With PBE, we obtain for a selenium-on-antimony substitution in AsMg2Na2Sb in Pmma, no. 51 (1 in every 4 substituted) a calculated maximum bandgap in the neighbourhood of the Fermi energy of 0.726 eV and a calculated E_LUMO − E_HOMO of 0.000 eV.
Calculations on the (101) surface of strontium barium hydride SrBaH4 in P4/mmm, no. 123 (7.1 Å thick film) with PBE yield an electron affinity (EA) of 2.26 eV.
Experimentally, O2Ti (rutile, P42/mnm) has an electron affinity of 4 eV (single crystal, derived from Au barrier height, assuming effective mass 9 m0, Au Schottky barrier). With HSE06, we obtain for the (001) surface of rutile (O2Ti) (8.8 Å thick film) an electron affinity (EA) of 3.24 eV.
Calculations on a two-dimensional crystal of tin platinum selenide SnPtSe4 with r²SCAN yield an electron affinity (EA) of 4.67 eV.
Calculations on a neutral arsenic antisite on the antimony site in Al2AsSb in R3m, no. 160 (supercell of 28 atoms) with HSE06@PBE yield a calculated maximum bandgap in the neighbourhood of the Fermi energy of 1.093 eV and a calculated E_LUMO − E_HOMO of 1.093 eV.
Calculations on TiNbO4 in F222 with PBEsol (remark: doubtful) yield a N(E) within ~0.4 eV of EF of 0.504 states/eV per atom and a spin polarization ratio near the Fermi energy of 39.41 %.
Calculations on the (11-20) surface of CGeSi2 in R3m, no. 160 (7.1 Å thick film) with PBE yield an E_surf of 1.10 J/m².
With TASK, we obtain for GeHfO8SiZr in I-4, no. 82 a calculated energy band gap of 5.64 eV.